First-principles data

r2SCAN+rVV10//rev-vdW-DF2 gives the reaction CH3CCHC(CH)O* + O* → CH3CCHC(C)O* + OH* on Mo(321) (remark: not checked against measurements) a Δ$_{r}$E for separately adsorbed species of 0.13 eV.
optB88-vdW//rev-vdW-DF2 predicts that BCl$_{3}$(ads) → BCl$_{2}$(ads) + Cl(ads) on the Ni(111) surface (remark: not checked against measurements) has a Δ$_{r}$E for separately adsorbed species of -0.73 eV.
rev-vdW-DF2//r2SCAN+rVV10 gives the etch step *Ir + *Br → IrBr(g) (the Ir is an adatom, and takes Br from the terrace) on Ir(111) with 1.0×10¹⁴ cm⁻² Br adsorbed on the terrace (simulation cell with a 1.02 nm² cross-section parallel to the surface) (remark: not checked against measurements; its electronic state is in doubt) a reaction energy with the adsorbed products as the final state of -0.37 eV and an E(adsorbed product, lowest form found) − E(reactant state) of -0.82 eV.
r2SCAN+rVV10 predicts that the reaction Si-O + H2 → Si-H + H-O of one molecule with one Si-O bond in p-OSG (SiCOH) with 2 CH3 per 3 Si (cell composition Si$_{27}$C$_{18}$O$_{45}$H$_{54}$) (single site chosen for a low-energy TS and product: bond length 1.64 Å, Si under attack bound to 3 O and 1 C, departing O bound to 2 Si with a bond angle of 128°) (remark: this method missed its lab check on reaction energies; the glass is a bond-switching model) has an energy of the product minus that of the free molecule plus the empty glass of 0.95 eV.